Computed values

formula, case, theory, remark, "total segregation energy divided by the number of solute atoms (from the most stable site in bulk MoSi2, negative if bound) [eV]"
S at the asymmetric 60° grain boundary (-9 3 4)/(-5 -1 20) in C11b MoSi2, "lowest configuration found in the search, areal density 3.32 solute atoms/nm²", r²SCAN, not checked against measurements; the solute changed the boundary's structure; a lower structure may exist, -6.75